- monoclinic hafnium dioxide (space group P21/c), Fe on the Hf site, total magnetic moment 5 μB for q = +1 and 4 μB for q = 0: HSE (remark: the spin is unsure; such values missed their lab check) effective phonon energy (charge +1, along the +1/0 configuration coordinate) 27 meV, relaxation energy (charge 0, from the geometry of charge +1) 1.29 eV, Huang Rhys factor (charge 0, from the geometry of charge +1) 38, effective phonon energy (charge 0, along the +1/0 configuration coordinate) 29 meV, emission width at 0 K (electron capture at charge +1) 0.53 eV